{"compound": "rutile TiO2 with 2 Sn for Ti in 8 formula units", "system": "one quasi-random cell, stress-free", "method": "DFT (LDA)", "remark": "not checked against measurements", "energy relative to 0.75 rutile TiO2 + 0.25 rutile SnO2 [meV per formula unit]": 78.6}
{"compound": "coherent rutile TiO2/SnO2 multilayer with periodic (001) stacking", "system": "3:1 cation layers per repeat, no external stress", "method": "HSE06 on r²SCAN+rVV10 geometries", "remark": "not checked against measurements", "energy relative to 0.75 rutile TiO2 + 0.25 rutile SnO2 [meV per formula unit]": 68.9}